Computed values

Within PBE+D3(BJ), a sheet of In3Te4 in R-3m (2 layers) is found to have a cleavage energy of 0.46 J m-2.
Within DFT (PBEsol), ZrPtGe2 in Pmn21 is found to have an electronic DOS in a window of about ±0.2 eV centered on the Fermi energy of 0.381 states/eV per atom.
Within TPSS, an Al_Nb center in NbC in F-43m (1 in 16) (remark: doubtful: it includes the strain energy of another functional's geometry) is found to have a substitution energy of 0.49 eV.
A neutral La vacancy in L12 LaSn3 in Pm-3m (32-atom cell) was studied in DFT (PBEsol), where its mean outward relaxation of the nearest neighbours around the defect equals -0.145 Å and its largest host-atom relaxation distance equals 0.145 Å.